La7YCo3 (P3, trigonal), neutral Y on the La site (YLa) (site 3 of 3), 33-atom supercell, elemental reference states
functional: BLYP
remark: doubtful: it includes the strain energy of another functional's geometry
formation energy E_f: -0.10 eV